[PET-OMat, on slabs that it relaxed and DFT didn't] LaFeO4 (space group I41/amd): ⟨γ⟩_Wulff (MLIP-only slab relaxation) = 0.29 J m⁻², fraction of the equilibrium crystal shape covered by its dominant {hkl} family, from slabs relaxed only with a machine-learning potential = 92 %, Wulff shape flatness (slabs relaxed with an MLIP only) = 1, equilibrium crystal shape (ECS) elongation from MLIP-only slab relaxations = 1.63, sphericity Ψ of the Wulff construction from MLIP-relaxed slabs without DFT relaxation = 0.88